First-principles data

brannerite-type MnV2O6 (space group C2/m) | r²SCAN+U | first-neighbor distance r(V–O) 1.67 Å | first-neighbor distance r(Mn–O) 2.08 Å
Zn3GeF8 (space group Cm) | r2SCAN | first-neighbor distance r(Ge–F) 1.82 Å | first-neighbor distance r(Zn–F) 1.85 Å
C36H24Cl4N2O8 (space group P-1) | r²SCAN+rVV10 | first-neighbor distance r(H–O) 1.06 Å | first-neighbor distance r(H–N) 1.07 Å | first-neighbor distance r(C–H) 1.08 Å | first-neighbor distance r(C–O) 1.22 Å | smallest carbon–carbon separation d_min 1.35 Å | first-neighbor distance r(C–Cl) 1.72 Å
Sc2Nb4Zn3C3 (space group C2/c) | r2SCAN | first-neighbor distance r(Nb–C) 2.13 Å | first-neighbor distance r(Sc–C) 2.33 Å | smallest zinc–zinc separation d_min 2.75 Å